Calculations on tetragonal ordered Sc0.5Al0.5N [P4/mmm, No. 123] (pressurized to 6 GPa) with PBE yield an a-axis length of 3.036 angstrom, a lattice parameter c of 4.312 angstrom, a crystallographic density D_x of 4.176 g/cc, a mean nearest-neighbor separation of 2.147 angstrom and an average Al-site bond length (6 nearest neighbors) of 2.150 angstrom.
With r2SCAN+rVV10, we obtain for orthorhombic ordered Rb0.5K0.5AlF4 [Cmmm, No. 65] (remark: doubtful) a directionally averaged hole effective mass (harmonic mean) of 3.273 m0.
With PBEsol, we obtain for cubic Li3TaTe4 [Pm-3m, No. 221] a volume per atom of 24.8 Å3/atom.
Calculations on orthorhombic As2Cl2Na3Sb [Fmm2, No. 42] (pressurized to 4.5 GPa) with r2SCAN yield a calculated VBM–CBM gap of 0.00 eV.